Calculated properties

Cr₆GaAs (R-3) by r2SCAN -> N(E_F) 0.21 per eV per atom
CsNiUS₃ (Cmcm) by r2SCAN+rVV10 -> N(E_F) 0.27 per eV per atom
CrTiSe₄ (P2/m) by r2SCAN+rVV10 -> N(E_F) 0.37 per eV per atom
ScMnIn₅ (P4/mmm) by r2SCAN -> N(E_F) 0.41 per eV per atom
Sr2CaZn6 (P6/mmm) by r2SCAN -> N(E_F) 0.67 per eV per atom
Pd5InBi (P4/mmm) by r2SCAN -> N(E_F) 0.20 per eV per atom
UNi2SiC (Cmcm) by r2SCAN -> N(E_F) 0.73 per eV per atom
FeCoRh2 (I-4m2) by r2SCAN -> N(E_F) 0.70 per eV per atom